(010) monoclinic Cd2Te3Zn surface (space group Cc, monoclinic), 13.5 Å film | vdW-DF2 (remark: doubtful: it includes the strain energy of another functional's geometry) | surface energy per unit area 0.26 J/m^2
(100) tetragonal Ag2AlBSe4 surface (space group I-4, tetragonal), 11.5 Å film | GGA-PBEsol | surface energy per unit area 0.61 J/m^2
Fe2PtAu (space group P4/mmm), (110) surface, 3.8 Å film | rMS-RPBEl (remark: doubtful: it includes the strain energy of another functional's geometry) | surface energy per unit area 1.78 J/m^2
Ba2Pd6AlSb (space group R-3m), (11-20) surface, 13.7 Å film | HSE06 hybrid DFT (remark: doubtful: it includes the strain energy of another functional's geometry) | surface energy per unit area 0.80 J/m^2
Ti2NiAl (space group I4/mmm), (100) surface, 10.3 Å film | GGA-PBEsol | surface energy per unit area 1.97 J/m^2
(010) monoclinic FeGaPt3 surface (space group C2/c, monoclinic), 21.7 Å film | r2SCAN meta-GGA | surface energy per unit area 1.94 J/m^2
(110) orthorhombic OZnZr3 surface (space group Cmcm, orthorhombic), 9.7 Å film | GGA-PBEsol | surface energy per unit area 2.00 J/m^2
(10-11) rhombohedral CPd2V2 surface (space group R-3m, rhombohedral), 4.9 Å film | HSE06 hybrid DFT (remark: doubtful: it includes the strain energy of another functional's geometry) | surface energy per unit area 1.97 J/m^2
(110) tetragonal MoSbTi2 surface (space group P4/mmm, tetragonal), 4.8 Å film | r2SCAN meta-GGA | surface energy per unit area 1.24 J/m^2
(110) tetragonal FeNi3 surface (space group P4/mmm, tetragonal), 7.0 Å film | BEEF-vdW (remark: doubtful: it includes the strain energy of another functional's geometry) | surface energy per unit area 2.21 J/m^2
(100) tetragonal P3Y2Zr surface (space group I4/mmm, tetragonal), 5.8 Å film | r2SCAN meta-GGA | surface energy per unit area 1.64 J/m^2
(0001) rhombohedral Au8PdZn6 surface (space group R-3, rhombohedral), 10.6 Å film | GGA-PBEsol | surface energy per unit area 0.88 J/m^2
CaPbO3 (space group Pnma), (100) surface, 5.9 Å film | MS-B86bl (remark: doubtful: it includes the strain energy of another functional's geometry) | surface energy per unit area 0.77 J/m^2
WRh4Pt4 (space group I4/mmm), (110) surface, 11.5 Å film | DFT-LDA (remark: doubtful: it includes the strain energy of another functional's geometry) | surface energy per unit area 2.76 J/m^2
(100) tetragonal Se4SiY5 surface (space group I4/m, tetragonal), 4.5 Å film | GGA-PBEsol | surface energy per unit area 1.04 J/m^2
MgV2Se4 (space group C2/m), (010) surface, 6.8 Å film | r2SCAN meta-GGA (remark: doubtful: it includes the strain energy of another functional's geometry) | surface energy per unit area 0.47 J/m^2
(110) B2 AlOs surface, 8.5 Å film | HSEsol (remark: doubtful: it includes the strain energy of another functional's geometry) | surface energy per unit area 2.86 J/m^2
Hg3STe2 (space group Imm2), (100) surface, 4.5 Å film | GGA-PBEsol | surface energy per unit area 0.14 J/m^2
(001) tetragonal RhTi2 surface (space group I4/mmm, tetragonal), 14.5 Å film | GGA-PBEsol | surface energy per unit area 2.83 J/m^2
(100) tetragonal CNO2Sc4 surface (space group I4/mmm, tetragonal), 4.5 Å film | HISS (remark: doubtful: it includes the strain energy of another functional's geometry) | surface energy per unit area 1.30 J/m^2
(010) monoclinic ClCsHORb surface (space group Cm, monoclinic), 8.6 Å film | r2SCAN+D4 | surface energy per unit area 0.29 J/m^2
(10-10) hexagonal Au2CuMg3Y3 surface (space group P-62m, hexagonal), 6.5 Å film | r2SCAN+SOC (remark: doubtful: it includes the strain energy of another functional's geometry) | surface energy per unit area 1.30 J/m^2
(110) tetragonal AuIn2Pd surface (space group P4/mmm, tetragonal), 7.0 Å film | GGA-PBEsol | surface energy per unit area 0.70 J/m^2
(10-10) hexagonal BP2Ti6 surface (space group P-62m, hexagonal), 16.9 Å film | PET-OMat-S (machine-learned potential) | surface energy per unit area 1.98 J/m^2